First-principles data

4H-SiC(112̄0) with an overlayer of SiO₂, interstitial C (charge 0; 0.8 Å into the amorphous SiO2 from the interface; nearest its centre are C at 0.0 Å, O at 1.2 Å and C at 1.5 Å) in a stack by PBEsol on HSE06 geometries (remark: atoms' shifts narrowly missed their lab check; one small model of the interface; atoms move off their sites) -> defect-induced initial-state ΔE_B(O 1s) for one atom at a distance of 2.9 Å from the defect center 0.03 eV, defect-induced initial-state ΔE_B(C 1s) for one atom at a distance of 3.0 Å from the defect center 0.03 eV, defect-induced initial-state ΔE_B(O 1s) for one atom at a distance of 3.0 Å from the defect center 0.01 eV, defect-induced initial-state ΔE_B(Si 2p) for one atom at a distance of 3.1 Å from the defect center 0.21 eV, defect-induced initial-state ΔE_B(O 1s) for one atom at a distance of 3.3 Å from the defect center -0.10 eV, defect-induced Si 2p XPS binding energy shift in the initial-state approximation for the one atom of the lower-valued of 2 types located 3.6 Å from the center of the defect -0.04 eV